First-principles data

According to vdW-DF-cx, Sc₆Zn₆SnGe₂ (C2/m) has a density of states within about 0.4 eV of the Fermi level of 0.706 states/eV per atom.